K3NaS2O8 [P-3m1], neutral S vacancy, 28-atom cell, from the pure elements / PBEsol / defect formation energy: 13.84 eV
MgB2S4 [I4/m], neutral magnesium vacancy defect, 56-atom cell, μi = μi(pure element) / SevenNet-l3i5 (machine-learned potential) / defect formation energy: 1.47 eV
ScAu4 [C2/m], neutral Au vacancy, 30-atom cell, Sc-rich / MACE-MPA-0 (machine-learned potential) / defect formation energy: 0.19 eV
NbHf3C2Si2 [P3m1], neutral antisite niobium on the hafnium sublattice (site 1 of 3), 32-atom cell, μi = μi(pure element) / LDA (remark: doubtful: it includes the strain energy of another functional's geometry) / defect formation energy: 0.52 eV
Fe4CoPdNi2 [Pm], neutral Pd vacancy (next to 2 Co, 8 Fe and 3 Pd), 48-atom cell, from the pure elements / PBEsol / defect formation energy: 2.33 eV
scheelite-type BaWO4 [I41/a], neutral F interstitial, 24-atom cell, from the pure elements / LDA (remark: doubtful: it includes the strain energy of another functional's geometry) / defect formation energy: -1.25 eV
W3MoSe2Te6 [P3m1], neutral W interstitial, 36-atom cell, from the pure elements / r2SCAN+rVV10 (remark: doubtful: the cells may differ in a second way, such as a distortion that only some of them made, so their differences needn't come from the stated change) / defect formation energy: 3.53 eV
MgZn2Te3 (magnesium zinc telluride) [I-4m2], neutral tellurium vacancy defect (next to 4 Zn), 30-atom cell, μi = μi(pure element) / r2SCAN / defect formation energy: 3.40 eV
Pt4HfSe9Te [P3m1], neutral antisite tellurium on the selenium sublattice (site 4 of 9), 45-atom cell, μi = μi(pure element) / rVV10 / defect formation energy: 0.13 eV
CaBi2S4, neutral Bi vacancy in a sheet, 28-atom cell, from the pure elements / LDA (remark: doubtful: it includes the strain energy of another functional's geometry) / defect formation energy: 2.77 eV
intermetallic ScZrTiAl [P4/nmm], neutral antisite zirconium on the aluminum sublattice, 32-atom cell, μi = μi(pure element) / PET-OMat-S (machine-learned potential) / defect formation energy: 1.50 eV
Zr10Ga3Sb3 (zirconium gallium antimonide) [P-62m], neutral gallium vacancy defect, 32-atom cell, μi = μi(pure element) / HSE06 (remark: doubtful: it includes the strain energy of another functional's geometry) / defect formation energy: 4.08 eV